Computed values

## bare Ru(0001), Si atom (bonded to N and 3 C) of intact adsorbed SiMe3(NEt2), coverage 0.99 per nm²
r2SCAN ΔSCF on r2SCAN+rVV10 geometries results
remark: not checked against measurements
initial-state part of the Si 2p3/2 shift (relative to Si bonded to N and 3 C in gaseous SiMe3(NEt2), after adding the adsorbate-free surface's work function): 2.21 eV

## abstraction reaction NbF<sub>5</sub> + CH<sub>3</sub> → NbF<sub>4</sub> + CH<sub>3</sub>F in the gas phase
ωB97X-D3(BJ) results
Nb–F interatomic distance for the bond that reacts in the first reactant: 1.87 Å
Mayer bond order of the reacting Nb-F bond in the first reactant: 0.93
first reactant's Hirshfeld charge on niobium: 1.16 e

## amorphous ternary oxide containing gallium and zinc in a mole ratio of 2 to 1, Ga atom (bonded to 4 O; 3.52 Å from the defect) at an O vacancy holding one H (charge +1; as H on metal; the missing O was bonded to 3 Ga; nearest metals Ga at 1.8 Å, Ga at 2.0 Å, Ga at 2.3 Å, Zn at 3.2 Å and Ga at 3.3 Å)
r²SCAN results
remark: not checked against measurements; a learned potential made the glass; without the cell's charged background, about 0.2 eV higher per unit of positive charge; with the core hole its sign may differ
ΔE<sub>B</sub>(Ga 1s, initial state) with respect to the pristine-film Ga average: 0.64 eV
initial-state ΔBE(Ga 1s) vs. the same atom without the defect: 0.07 eV

## Si(100)-p(2×2) (bare surface, buckled dimers), BCl3 adsorbed, 1.18 nm² cell
transition-state theory on r2SCAN+rVV10 results
Arrhenius E<sub>a</sub> for molecular desorption at 250 °C: 0.90 eV
log10 of the pre-exponential factor for molecular desorption in s⁻¹ at 250 °C: 16.4
log10 k<sub>des</sub> (k<sub>des</sub> in s⁻¹) for desorption of the intact molecule at 150 °C: 5.6
log10 k<sub>des</sub> (k<sub>des</sub> in s⁻¹) for desorption of the intact molecule at 250 °C: 7.7
log10 k<sub>des</sub> (k<sub>des</sub> in s⁻¹) for desorption of the intact molecule at 350 °C: 9.1
log10 k<sub>des</sub> (k<sub>des</sub> in s⁻¹) for desorption of the intact molecule at 450 °C: 10.0

## interstitial Zr inside the layer in free-standing monolayer 1T-ZrS2
HSE06 results
remark: the same atoms are lower as another defect; such values missed their lab check
donor level (+/0) above E<sub>v</sub>: 1.76 eV
donor level (+/0) below E<sub>c</sub>: 0.29 eV
ε(+1/0) vs. vacuum: -5.35 eV

## H interstitial in amorphous InGaZnO<sub>4</sub> (cooling rate 270 K/ps), 168-atom sample no. 2, Fermi level at the conduction band minimum, against ½H2
DD-PBE0 results
remark: a learned potential made the glass; not checked against measurements; includes a lasting rearrangement of the glass
energy of formation at the most favourable site as a hydroxyl group with two neighbouring trapped electrons (charge -1): -0.60 eV

## ordered Ga<sub>0.125</sub>Al<sub>0.875</sub>N in Cm, No. 8, interstitial Co (Co<sub>i</sub>), an ordered alloy
HSE06 results
nearest-neighbour Co–N distance, charge state +3: 2.00 Å
nearest-neighbour Co–N distance, charge state +2: 2.01 Å
nearest-neighbour Co–N distance, charge state +1: 2.08 Å
nearest-neighbour Co–N distance, charge state 0: 1.86 Å
nearest-neighbour Co–N distance, charge state -1: 1.90 Å

## NiNbAs in Pnma, No. 62, r2SCAN structure, axes b < a < c
r2SCAN with spin–orbit coupling results
specific Sharvin conductance, (111) plane: 0.149 ×10¹⁵ S/m²

## zinc-blende AlAs, P replacing Al (P<sub>Al</sub>), neutral, 1e20 defects/cm³
HSE06 (partly with r2SCAN force constants) + T-matrix and Boltzmann transport results
remark: the same calculation in r2SCAN missed its lab check; from a small supercell, whose images affect the defect strongly; the force constants are rough
mode-averaged phonon-defect scattering rate at ν = 0.5 THz: 0.34 ns⁻¹
mode-averaged phonon-defect scattering rate at ν = 1 THz: 8.7 ns⁻¹
mode-averaged phonon-defect scattering rate at ν = 1.5 THz: 140 ns⁻¹
mode-averaged phonon-defect scattering rate at ν = 2 THz: 220 ns⁻¹
mode-averaged phonon-defect scattering rate at ν = 3 THz: 69 ns⁻¹
mode-averaged phonon-defect scattering rate at ν = 4 THz: 53 ns⁻¹

## zinc-blende GaP, F replacing P (F<sub>P</sub>), charge +2, F relaxed off the site
r²SCAN results
on-site force constant of F along the softest direction: 1.9 eV/Å²
F self-force constant in the principal direction of intermediate stiffness: 3.2 eV/Å²
maximum principal value of the onsite force-constant tensor Φ<sub>ii</sub> of the fluorine atom: 4.6 eV/Å²

## unsupported w-AlN(0001) film (P6_3mc, 6 cation layers), bare
PBEsol on r2SCAN+rVV10 geometries results
remark: not checked against measurements; unsure, as the film's gap is nearly or fully closed in r2SCAN+rVV10; includes the effect of the field from its faces' net charge; it may have no barrier to the lower form; only metastable
surface excess energy per unit area relative to the parent crystal, averaged over both sides: 3.612 J/m²
energy difference ΔE relative to the bulk P63mc wurtzite polymorph: 626.0 meV per cation

## the reaction Ti(NH3)* → Ti(NH2)* + H* on N/Ti-terminated TiN(100)
harmonic transition-state theory on rev-vdW-DF2 results
remark: this method missed its lab check on barriers; the barrier may be too low, as DFT didn't follow the whole path
log10 of the forward rate coefficient in s⁻¹ at 200 °C: 9.0
log10 of the forward rate coefficient in s⁻¹ at 300 °C: 9.7
log10 of the forward rate coefficient in s⁻¹ at 400 °C: 10.2
log10 k<sub>b</sub> (s⁻¹ per site, unit coverages) at 300 °C: 6.2

## gas-phase EI fragmentation RhH(PF<sub>3</sub>)<sub>4</sub> + e⁻ → [Rh(PF<sub>3</sub>)<sub>4</sub>]⁺ + H + 2e⁻
ωB97M-V//ωB97X-D3(BJ) results
remark: not checked against measurements
minimum energy thermochemically required for the reaction at 0 K: 10.07 eV

## ZrN in Fm-3m, No. 225, Ta diffusing interstitially
r²SCAN results
Bader charge of Ta in the lowest-energy configuration: 0.80 e
magnetic moment of Ta in the lowest-energy state: 0.0 μ_B
ground-state relaxation volume: 27.7 Å^3
shortest Ta–N interatomic distance in the most stable configuration: 2.03 Å
shortest Ta–Zr interatomic distance in the most stable configuration: 2.30 Å

## alpha-Al<sub>2</sub>O<sub>3</sub>, C–O defect pair (C<sub>Al</sub>–O<sub>i</sub>), charge 0, spin 1/2, about C1 symmetry, nucleus: Al with 6 O at 1.80 to 2.02 Å, 1.86 Å from the atom with the most spin
PBEsol on HSE06 geometries results
remark: this charge is never the stable one
∫(ρ↑ − ρ↓) dV over the atom's Voronoi cell: -0.002 electrons

## Pca2₁ HfO<sub>2</sub> with 18.8% La on cation sites, compensated by vacancies on 4.69% of O sites, stress-free, one quasi-random Hf26La6O61 cell, single domain, axis 1 the long one and 3 along the polarization as counted from fluorite
PBEsol results
remark: not checked against measurements; the polar phase is strongly distorted
stiffness matrix element C11: 307 GPa
stiffness matrix element C22: 334 GPa
stiffness matrix element C33: 329 GPa
stiffness matrix element C23: 125 GPa
stiffness matrix element C13: 107 GPa
stiffness matrix element C12: 118 GPa